Computed values

| crystal | symmetry | functional | result |
|---|---|---|---|
| trigonal GeHf<sub>2</sub>Ni<sub>6</sub> | P-3m1 | r2SCAN meta-GGA | ⟨V<sub>Bader</sub>⟩(Hf) 13.1 Å3; ⟨V<sub>Bader</sub>⟩(Ni) 12.9 Å3; ⟨V<sub>Bader</sub>⟩(Ge) 14.1 Å3 |
| orthorhombic AuK<sub>3</sub>Te | Cmcm | r2SCAN+rVV10 | ⟨V<sub>Bader</sub>⟩(K) 23.9 Å3; ⟨V<sub>Bader</sub>⟩(Au) 47.2 Å3; ⟨V<sub>Bader</sub>⟩(Te) 65.0 Å3 |
| orthorhombic BHN<sub>2</sub>Sr<sub>2</sub> | Pnma | r2SCAN meta-GGA | ⟨V<sub>Bader</sub>⟩(Sr) 18.4 Å3; ⟨V<sub>Bader</sub>⟩(B) 3.8 Å3; ⟨V<sub>Bader</sub>⟩(N) 21.9 Å3; ⟨V<sub>Bader</sub>⟩(H) 14.2 Å3 |
| monoclinic AgAuZn<sub>4</sub> | C2/m | r2SCAN meta-GGA | ⟨V<sub>Bader</sub>⟩(Ag) 17.1 Å3; ⟨V<sub>Bader</sub>⟩(Au) 19.8 Å3; ⟨V<sub>Bader</sub>⟩(Zn) 13.5 Å3 |